{"formula": "LuCuZn2O4", "sg": "R-3m, #166", "xc": "r²SCAN", "formation energy [eV/atom]": -2.09}
{"formula": "K2TeO4", "sg": "Pbcn", "xc": "r²SCAN", "bulk modulus [GPa]": 51}
{"formula": "NaSr2Si2PN6(100) surface", "sg": "P21/c, #14", "xc": "r²SCAN", "ionization energy [eV]": 3.56}
{"formula": "Ce2TeI2", "sg": "R-3m, #166", "xc": "r2SCAN+rVV10", "remark": "the magnetic order is undecided", "net magnetic moment [μB/atom]": 0.50}
{"formula": "LaTh3CN3", "sg": "Pm-3m, #221", "xc": "HSEsol", "density [g/cm³]": 10.48, "energy above competing phases [meV/atom]": 20}
{"formula": "Pb3Zr2TiO12", "sg": "Pc, #7", "xc": "r2SCAN+rVV10", "shear modulus [GPa]": 52, "Young's modulus [GPa]": 139}
{"formula": "Ac5Si3", "sg": "P63/mcm", "case": "(0001) surface, another cut", "xc": "r²SCAN", "work function [eV]": 2.19}
{"formula": "Sb2P2TeO8(PO4)2(P2O7)", "sg": "R-3", "xc": "G₀W₀@r2SCAN", "calculated band gap by G0W0 [eV]": 4.26}
{"formula": "IrSi2", "sg": "P4/mbm, #127", "xc": "r²SCAN", "shear modulus [GPa]": 47, "Young's modulus [GPa]": 130}
{"formula": "ZnAl2O4 spinel", "sg": "Fd-3m, #227", "xc": "r²SCAN", "bulk modulus [GPa]": 213, "expt.": "bulk modulus 209 GPa (gahnite, single crystal, adiabatic, natural crystal, ultrasonic)"}
{"formula": "NaSc7HfTiN10", "sg": "R3m, #160", "xc": "LDA", "density [g/cm³]": 5.32, "energy above competing phases [meV/atom]": 45, "states at Fermi level [per eV per atom]": 0.04}
{"formula": "LiAgBeSiS4", "sg": "I-4, #82", "xc": "PBE0", "net magnetic moment [μB/atom]": 0.00}